Simulation summary

When the gas-phase reaction NH3 + Si(CH3)(OSiH3)3 → CH4 + Si(NH2)(OSiH3)3 (second reactant: a molecular model of a methyl; surface modeled: a low-k organosilicate) is calculated with PBE0-D3(BJ)//ωB97X-D3(BJ) (remark: not checked against measurements), the enthalpy of activation at 298 K (singlet pathway, from separated reactants) is 194.0 kJ/mol. We ran r2SCAN-D4//ωB97X-D3(BJ) on H + RuCl4 → HCl + RuCl3 (abstraction, gas phase) (remark: the same calculation in ωB97M-V missed its lab check on activation energies; the saddle lies below the separated products; a ground state's spin is unsure; a far lower saddle may exist) and found that its quartet-path enthalpy barrier at 298 K measured from the separated reactants is -193.6 kJ/mol. When the gas-phase reaction ZnHPh → Zn + C6H6 is calculated with PBE0-D3(BJ) (remark: not checked against measurements), the H<sub>TS</sub> − H<sub>reactants</sub> at 298 K, single step is 325.1 kJ/mol and the ΔS^‡ for one step at 298 K, 1 bar is 29 J/(mol K). When the gas-phase reaction Sn(OEt)4 + NH3 → Sn(NH2)(OEt)3 + EtOH is calculated with r2SCAN-D4//PBE0-D3(BJ) (remark: not checked against measurements; the saddle lies below the separated products; the barrier from the reactants' complex may be much higher), the ΔH‡ (298 K), one step, relative to separated reactants is -4.4 kJ/mol. When the gas-phase reaction CoCp(CO) + SiH3NHSiH3 → CoH(N(SiH3)2)Cp(CO) (second reactant: a molecular model of an imide bridge; surface modeled: silicon nitride) is calculated with PW6B95-D3(BJ)//ωB97X-D3(BJ) (remark: not checked against measurements), the ΔH‡ (298 K, triplet path, vs. separated reactants) is 123.5 kJ/mol. When the gas-phase reaction Hf(NiPr2)(OMe)3 → HfH(OMe)3 + iPrN=CMe2 is calculated with ωB97M-V//PBE0-D3(BJ) (remark: not checked against measurements; the saddle lies below the separated products), the H<sub>TS</sub> − H<sub>reactants</sub> at 298 K, single step is 159.8 kJ/mol, the Gibbs activation energy of the one-step reaction at 298 K and 1 bar is 166 kJ/mol, the Gibbs activation energy of the one-step reaction at 500 K and 1 bar is 167 kJ/mol and the Gibbs activation energy of the one-step reaction at 700 K and 1 bar is 168 kJ/mol. We ran ωB97M(2)//PBE0-D3(BJ) on the gas-phase reaction Al(CH3)ClI → AlI + CH3Cl (remark: the same calculation in ωB97M-V missed its lab check on main-group barriers; the program warned about an electronic state) and found that its transition-state enthalpy relative to reactants at 298 K, one step is 430.1 kJ/mol. When the gas-phase reaction InCl<sub>3</sub> + HI → InCl<sub>2</sub>I + HCl is calculated with PW6B95-D3(BJ)//ωB97X-D3(BJ) (remark: the same calculation in ωB97M-V missed its lab check on activation energies), the enthalpy of activation at 298 K (singlet pathway, from separated reactants) is -18.9 kJ/mol. We ran r2SCAN-D4//PBE0-D3(BJ) on the gas-phase reaction SiH3(NMe2) + NH3 → SiH2(NH2)(NMe2) + H2 (remark: not checked against measurements; the barrier from the reactants' complex may be much higher) and found that its ΔH‡ (298 K), one step, relative to separated reactants is 129.2 kJ/mol. When the gas-phase reaction Si(CH3)3(N(CH3)2) + cyclo[OSiH2OSiH2OSiH2OSiH2] → Si(CH3)3(OSiH2OSiH2OSiH2OSiH2N(CH3)2) (second reactant: a molecular model of a siloxane ring of four Si; surface modeled: silica) is calculated with ωB97M-V//ωB97X-D3(BJ) (remark: not checked against measurements), the enthalpy of activation at 298 K (singlet pathway, from separated reactants) is 90.6 kJ/mol. We ran ωB97M-V//PBE0-D3(BJ) on the gas-phase reaction GaMe2(OiPr) → GaHMe2 + Me2CO (remark: not checked against measurements; the saddle lies below the separated products) and found that its H<sub>TS</sub> − H<sub>reactants</sub> at 298 K, single step is 116.1 kJ/mol, its Gibbs activation energy of the one-step reaction at 298 K and 1 bar is 121 kJ/mol, its Gibbs activation energy of the one-step reaction at 500 K and 1 bar is 123 kJ/mol and its Gibbs activation energy of the one-step reaction at 700 K and 1 bar is 124 kJ/mol. We ran PBE0-D3(BJ)//ωB97X-D3(BJ) on gas-phase CH<sub>3</sub>CH<sub>2</sub>I activation by Co(CO)<sub>2</sub>(NO) through oxidative addition to yield Co(C<sub>2</sub>H<sub>5</sub>)I(CO)<sub>2</sub>(NO) (remark: the same calculation in ωB97M-V missed its lab check on activation energies; spin-contaminated; backside and radical paths weren't searched) and found that its enthalpy of activation at 298 K (singlet pathway, from separated reactants) is 55.6 kJ/mol.